Simulation summary

Li₂BeP₄O₁₂ (P-42₁c, #114) / r2SCAN / calculated E_g 6.72 eV
Cs₂MnSe₂ (Ibam, #72) / HSE06 / calculated E_g 3.20 eV
wurtzite MgS / r2SCANh / calculated E_g 4.73 eV
LaMnBiO (P4/nmm, #129) / r2SCAN+rVV10 / calculated E_g 0.62 eV
Cd₂ICl (P3m1, #156) / r2SCAN+rVV10 / calculated E_g 2.03 eV
Lu₃O₃(BO₃) (C2/m, #12) / PBE / calculated E_g 3.83 eV
PtGa₂WO₆ (Cmmm, #65) / HSE06 / calculated E_g 0.07 eV
LaYGeI2 (R3m), start: r²SCAN / GW (G₀W₀@r2SCAN) / calculated E_g 0.87 eV
NaZnMnI₅ (R3, #146) / r2SCAN / calculated E_g 2.68 eV
PbFCl-type SrBrF / DD-r2SCANH with spin-orbit coupling / calculated E_g 7.96 eV
GdGa₆ (P4/nbm, #125) / r2SCAN / calculated E_g 0.00 eV
Ca₂LuSbO₆ (R3, #146) / r2SCANh / calculated E_g 5.32 eV